Calculated properties

| formula | symmetry | case | method | remark | result |
|---|---|---|---|---|---|
| single-layer WSe2 with an amorphous HfO2 overlayer | - | W atom (bonded to 5 Se at 2.49 to 2.53 Å and 2 W at 3.09 to 3.11 Å; 2.5 Å from the defect's centre; 3.1 Å into the monolayer WSe2 from the other interface) at a Se vacancy (charge 0; 1.6 Å into the monolayer WSe2 from the interface) in a stack | r2SCAN ΔSCF on HSE06+D3(BJ) geometries | atoms' shifts narrowly missed their lab check; one small model of the interface | ΔBE W 4f vs. the mean reference line in pristine monolayer WSe2 0.08 eV |
| amorphous InGaZnO4 (cooled at 3 K/ps) | - | O atom (neighbours Ga at 1.90 Å (which has 4 O), Zn at 1.96 Å (4 O), Ga at 1.97 Å (4 O), Zn at 2.12 Å (5 O); 3.67 Å from the defect) at interstitial H (charge -1; as H on metal; nearest metals Zn at 1.6 Å, Ga at 1.7 Å, Zn at 3.0 Å, Ga at 3.2 Å and In at 3.3 Å) | HSE06 on r2SCAN geometries | such values missed their lab check; a learned potential made the glass; usually not the lowest form at this charge | C_Q(¹⁷O) 2.40 MHz; asymmetry parameter of the nuclear quadrupole interaction 0.16 |
| gas-phase protolysis TaH3Cp2 + N2H4 → TaH3(NH2NH)Cp + CpH | - | - | transition-state theory with Eckart tunneling on ωB97M-V//ωB97X-D3(BJ) | this method missed its lab check on rates | log10 k at 100 °C (high-pressure limit, k in cm³ molecule⁻¹ s⁻¹) -34.0; log10 k at 200 °C (high-pressure limit, k in cm³ molecule⁻¹ s⁻¹) -29.9; log10 k at 300 °C (high-pressure limit, k in cm³ molecule⁻¹ s⁻¹) -27.2; log10 k at 400 °C (high-pressure limit, k in cm³ molecule⁻¹ s⁻¹) -25.2 |
| MgSiO3 in the amorphous state | - | reaction Si-O + H2 → Si-H + H-O of one molecule with one Si-O bond, lowest identified by screening such bonds | r2SCAN on r2SCAN+rVV10 geometries | the same calculation in r2SCAN+rVV10 missed its lab check on reaction energies; a learned potential made the glass; the search is unsure in glasses with a metal | reaction energy ΔE referenced to the isolated molecule and the bare glass, negative if favorable 0.46 eV |
| Sn–O bond cleavage by HF in the tin silicate cluster model SnF3-OSi(OH)3 in aqueous solution | - | 3 additional explicit water molecules, 1 M etchant, pathway in which the metal first binds the incoming group | r2SCAN-D4/SMD//B3LYP-D4 | this method missed its lab check; the change with temperature is unreliable; the metal has fewer neighbors than in many solids, so may react far more easily than its film; the metal may hold too few waters; ωB97M-V's barriers on metals are below measured ones; forms with a further bridge, which can be much lower, were left out | per-bond log10 TST rate (rate in s⁻¹) for 1 M etchant at T = 80 °C 4.6 |
| hexagonal lanthanum oxide | - | N–Si complex (N_O–Si_La), defect charge -1, S = 1/2, O position (4 × La, d_avg = 2.39 Å), ~C1 point symmetry | PBEsol on HSE06 geometries | this charge is never the stable one; the cell is far too small for this state | combined contribution of all lanthanum atoms to the net spin magnetisation 0.58 electrons; combined contribution of all nitrogen atoms to the net spin magnetisation 0.00 electrons; combined contribution of all oxygen atoms to the net spin magnetisation 0.42 electrons; combined contribution of all silicon atoms to the net spin magnetisation 0.00 electrons |
| otherwise H-covered Si(001)-2×1 | - | band of the antisymmetric deformation of CH3 bonded to Si (2 modes per cell) at the reacting site after the step SiH3CH3(g) → SiH3* + CH3* (at the two atoms of one dimer (bare Si and bare Ge)), 2.4 nm² cell | rev-vdW-DF2 | the product may have lower forms | intensity-weighted band centre (harmonic) 1396 cm⁻¹ |
| short-circuited oxide capacitor of tetragonal BaTiO3 (001) (P4mm) on SrRuO3(001) and under SrMoO3(001), both electrodes with SrO termination | - | 17 cation planes thick, ending in TiO2, cubic perovskite SrRuO3 and cubic perovskite SrMoO3 strained to fit the film, abrupt single-domain model, polarized away from the top interface | PBEsol on r2SCAN+rVV10 geometries | the same calculation in HSE06 missed its lab check; sensitive to the k-mesh; sensitive to spin; a band edge is near the Fermi level in r2SCAN+rVV10, so carriers may spill into the film | electron injection barrier at the electrode from which the polarization points away 0.25 eV; EC − EF at the interface that the polarisation points towards -0.01 eV; φBp at the interface where P points from the electrode into the film 1.57 eV; Schottky barrier for holes ΦBp (P toward the contact) 1.83 eV |
| gas-phase dissociation LaCl3(SMe2) → LaCl2(SMe2) + Cl | - | - | CCSD(T)//ωB97X-D3(BJ) | not checked against measurements | bond dissociation energy at 0 K 5.55 eV |
| polar o-Hf0.5Zr0.5O2 with 6.25% of the cations replaced by Mg and 3.12% of the O sites left vacant as compensation | - | (111) thin film, in-plane biaxial strain +2%, one Hf15Zr15Mg2O62 quasirandom supercell, homogeneous ferroelectric switching along the Pbcm path in which O²⁻ penetrates the cation planes | HSE06 on r2SCAN+rVV10 geometries | not checked against measurements | ferroelectric switching barrier 194.7 meV per formula unit |
| 3C-silicon carbide | F-43m, cubic | B–O complex (B_C–O_C), 3C polytype, charge +1, Cs symmetry, local vibrational mode: the only one, mainly a stretch of Si-B | PBEsol at r2SCAN's lattice | may lie within the host's longitudinal optical band | harmonic frequency ω 948 cm⁻¹ |
| Cl transfer to the surface (SiCl2* → SiCl* + Cl*) on the Si-terminated Mo3Si(110) slab with a preadsorbed O layer of 11.8 atoms nm⁻² | - | supercell area of 1.35 nm² | RPBE//rev-vdW-DF2 | the surface itself rearranges; the layer rearranges into a higher form than its reference, and a lower one may exist; the layer has a lower arrangement that the search missed; the saddle has no imaginary mode on a rigid slab | forward activation barrier from the adsorbed reactant 0.62 eV |
| zirconium nitride | Fm-3m, cubic | B trapped at a vacancy of Zr, B coordinated by 3 N, vacancy formation energy included, referenced to α-rhombohedral B and elemental Zr | RPBE on rescaled r2SCAN geometries | not checked against measurements | solution energy without ZPE correction 4.33 eV |
| Co atom inserted into amorphous Si4O5N2 | - | mean over the most stable site of each cell | PBEsol on r2SCAN geometries | not checked against measurements; a learned potential made the glass; charge or spin leaves the guest in some cells | ε(+1/0) − Ev 1.92 eV; ε(0/−1) − Ev 3.07 eV |
| bilayer of MoSSe (Se-Mo-S from the bottom) on MoSSe (S-Mo-Se from the bottom) with its upper layer shifted 5/12 of the cell's long diagonal from AbA AbA stacking | - | under a vertical pressure of 2 GPa, sites lettered from the bottom, anions in capitals, AbA BcB is at 1/3 | r2SCAN+rVV10 | not checked against measurements | total energy (enthalpy under pressure) referenced to AbA BcB stacking 13.65 meV per unit cell; spacing of the atomic planes bounding the van der Waals gap 3.140 Å; electrostatic potential difference (vacuum above minus vacuum below) -37.7 mV |
| wurtzite AlN | P63mc | C on N's site next to O on N's site, charge +1, spin 1/2, about C1 symmetry, nucleus: O with 4 Al at 1.93 to 1.96 Å, part of the defect, 3.13 Å from the atom with the most spin | PBEsol on HSE06 geometries | the sign means little, as η is near 1 | oxygen-17 quadrupole coupling constant (QCC) -0.45 MHz |